DFT results

| Formula | Symmetry | System | Functional | Remark | Substitution energy [eV] |
|---|---|---|---|---|---|
| YPtAg2 | I4/mmm | In substituting for Ag, 1 in 18 | WC | doubtful: it includes the strain energy of another functional's geometry | 0.16 |
| SrAgIn | P31m | Li substituting for Ag (next to 3 In and 6 Sr), 1 in 9 | r²SCAN+SOC | doubtful: it includes the strain energy of another functional's geometry | 0.36 |
| CsVCl6 | F-43m, #216 | molybdenum-for-vanadium substitution, 1 out of 4 | DFT-PBEsol | - | 0.80 |
| In5Ga2P5As2 | Imm2, #44 | tellurium-for-arsenic substitution (next to 4 In), 1 out of 4 | DFT-PBEsol | - | 0.77 |
| Hf5Co2Au | I4/mcm, #140 | copper-for-gold substitution, 1 out of 4 | DFT-r2SCAN | - | 1.13 |
| Zr3S5Se | P1, #1 | tellurium-for-selenium substitution, 1 out of 4 | MACE-MPA-0+D3(BJ) (machine-learned potential) | - | 0.81 |
| Pd2In3 | P-3m1 | Ca substituting for In (11-fold site), 1 in 18 | DFT-HSE06 | - | -0.10 |
| Cd2Hg3Zn2Te7 | Cm, #8 | bismuth-for-tellurium substitution (site 3 of 7), 1 out of 21 | DFT-PBEsol | - | 1.43 |
| Au5Ag2Zn5 | C2/m, #12 | cobalt-for-gold substitution (next to 4 Ag, 2 Au and 6 Zn), 1 out of 15 | PET-OMat-S (machine-learned potential) | - | 0.99 |
| Y2Sn3Sb | I4_1/amd, #141 | indium-for-tin substitution (12-fold site), 1 out of 12 | DFT-HSE06 | doubtful: it includes the strain energy of another functional's geometry | 0.40 |
| SrPt2GaAl | I-4m2 | Ir substituting for Pt, 1 in 10 | DFT-PBEsol | - | 0.89 |
| Cd3SeTe2 | P-4m2 | Sb substituting for Te (site 2 of 3), 1 in 8 | r²SCAN+rVV10+SOC | doubtful: it includes the strain energy of another functional's geometry | 1.67 |
| HfFePd6 | P6_3/mmc, #194 | gold-for-palladium substitution (site 2 of 2), 1 out of 24 | PET-OMat-S (machine-learned potential) | - | 0.26 |
| TiHfCN | P4mm, #99 | zirconium-for-titanium substitution (next to 5 C and 1 N), 1 out of 12 | DFT-HSE06 | doubtful: it includes the strain energy of another functional's geometry | -0.03 |
| ordered SrMg0.25Zn0.75 | Pmm2, #25 | hafnium-for-strontium substitution (next to 2 Mg and 5 Zn), 1 out of 16 | MACE-MPA-0 (machine-learned potential) | - | 1.38 |
| Ti2PtPdIn2 | P-6m2, #187 | zinc-for-indium substitution (next to 3 Pd, 2 Pt and 6 Ti), 1 out of 12 | DFT-r2SCAN | - | 0.03 |
| LiBaBi | P63/mmc | Sn substituting for Bi, 1 in 8 | DFT-r2SCAN | - | 1.61 |
| MgRuIrGe | F-43m, #216 | tin-for-magnesium substitution, 1 out of 8 | optB88-vdW | doubtful: it includes the strain energy of another functional's geometry | 1.16 |
| ordered HfSnS3.5Se0.5 | Pm, #6 | aluminum-for-tin substitution (next to 4 S and 2 Se), 1 out of 4 | rVV10 | - | -0.86 |
| A15 Ta3Sn | - | bismuth-for-tantalum substitution, 1 out of 24 | r²SCAN+SOC | doubtful: it includes the strain energy of another functional's geometry | 2.04 |
| Pb3Sn2S3Te2 | Cm, #8 | arsenic-for-sulfur substitution (next to 5 Pb and 1 Sn), 1 out of 9 | PET-OMat-S (machine-learned potential) | - | 1.15 |
| La2Fe3 | P-3m1 | Ru substituting for Fe (6-fold site), 1 in 18 | DFT-r2SCAN | - | -0.35 |
| VAl2B2O7 | R32, #155 | tungsten-for-vanadium substitution, 1 out of 4 | DFT-PBEsol | - | 5.11 |
| Tl2Cu2ZrS4 | P-1, #2 | antimony-for-sulfur substitution (3-fold site), 1 out of 12 | DFT-PBEsol | - | 2.44 |